First-principles data

Crystal  System  Theory  Remark  Mean magnitude of the ¹⁷O quadrupolar coupling constant C_Q over 24 sites [MHz]  Unsigned ¹⁷O QCC (C_Q), min. over 24 sites [MHz]  Upper end of the range of ¹⁷O C_Q magnitudes across 24 sites [MHz]  Standard deviation (1σ) of the magnitude of the ¹⁷O quadrupolar coupling constant C_Q over 24 sites [MHz]  Absolute value of C_Q(¹⁷O), averaged over the 3 sites with 1 Ga + 2 Zn coordination [MHz]  Absolute value of C_Q(¹⁷O), averaged over the 3 sites with 2 In + 1 Zn coordination [MHz]
reduced-density amorphous InGaZnO4 (ρ = 4.75 g cm⁻³)  O atom (of those within 4 Å) whose 1s level changes most at an O vacancy holding one H (charge -1; with two electrons trapped on metals)  HSE06 on r²SCAN geometries  such values missed their lab check; a learned potential made the glass; some sites may ionize in a larger cell; some sites aren't minima in HSE06; some sites include a lasting rearrangement of the glass; most sites are probably less stable than at charge +1  4.40  2.08  6.87  1.36  5.05  5.17